Calculated properties

Formula	Space group	System	Functional	Electronic DOS in a window of about ±0.2 eV centered on the Fermi energy [states/eV per atom]	Mean Fermi velocity ⟨vF⟩ [10⁵ m/s]	Strain energy per atom [meV per atom]	Uniaxial stress σ (positive in tension) [GPa]
hcp Fe	P63/mmc	+1% uniaxial strain along [1-100]	HSEsol	0.791	5.314	1.887	6.108